Calculated properties

Task: estimate the r²SCAN result for CsSrRhF6 [Imma].
Answer: energy above the hull (EAH) 22 meV/atom, cohesive energy Ec 4.39 eV atom⁻¹ and density 4.54 g/cm³

Task: estimate the r²SCAN result for orthorhombic MnIr₄Ga₃ [Pmmm].
Answer: average QTAIM atomic volume of Mn 9.3 Å3, average QTAIM atomic volume of Ir 18.1 Å3 and average QTAIM atomic volume of Ga 9.7 Å3

Q: What does r²SCAN give for tetragonal MgZn₂MnS₄ [I4̄2m]?
A: The average QTAIM charge of Mg is 1.67 e, the average QTAIM charge of Zn is 0.97 e, the average QTAIM charge of Mn is 1.22 e and the average QTAIM charge of S is -1.21 e.

Q: What does r²SCAN give for rhombohedral SrZn₃Sn₃ [R3̄m]?
A: The volume per atom is 24 Å^3/atom.

Task: estimate the r2SCAN+rVV10 result for CsYCuBr5 [C2/c].
Answer: occupied Br 4p band center relative to the valence band maximum -3.17 eV

Task: estimate the r2SCAN+U shifted to the HSE06 gap result for tetragonal HfMoO₄ [I4₁/amd].
Answer: static index of refraction (electronic only) 2.40, high-frequency dielectric constant 5.74, refractive index at a wavelength of 589 nm 2.48, zero-frequency electronic birefringence Δn(0) 0.013, birefringence value (Δn) at λ = 589 nm 0.017 and Abbe number 24

Task: estimate the HSE result for triclinic C₁₉H₁₅N₃O₂ [P1̄].
Answer: theoretical smallest direct gap 2.69 eV and theoretical electronic band gap Eg with SOC included 2.63 eV

Q: What does r²SCAN give for hexagonal La₃Ir₂PdSn₃ [P6̄2m]?
A: The electronic DOS at the Fermi energy is 0.41 per eV per atom.

Task: estimate the r²SCAN result for tetragonal Cu₂Ag₇ [I4/mmm].
Answer: plasma frequency 8.31 eV, vF,rms 12.6 ×10⁵ m/s, resistivity–mean free path product (ρλ) 9.32 ×10⁻¹⁶ Ω m², min. plasma freq. 8.07 eV, largest intraband plasma frequency 8.77 eV and ρλ along the most favorable axis 9.21 ×10⁻¹⁶ Ω m²

Q: What does r2SCAN+U give for trigonal MnTaVO₆ [P3̄1c]?
A: The shortest V–O distance is 1.88 Å, the shortest Ta–O distance is 1.98 Å and the shortest Mn–O distance is 2.18 Å.

Task: estimate the r²SCAN result for orthorhombic BaZrO₃ (barium zirconate) [Imma].
Answer: compression modulus 156 GPa

Q: What does r2SCAN+rVV10 shifted to the HSE06 gap give for orthorhombic Ba₄Nd₂Cd₃Se₁₀ [Cmc2₁]?
A: The static index of refraction (electronic only) is 2.48, the high-frequency dielectric constant is 6.16, the refractive index at a wavelength of 589 nm is 2.69, the zero-frequency electronic birefringence Δn(0) is 0.045, the birefringence value (Δn) at λ = 589 nm is 0.064 and the energy at which direct absorption first reaches 1 per micrometre is 2.47 eV.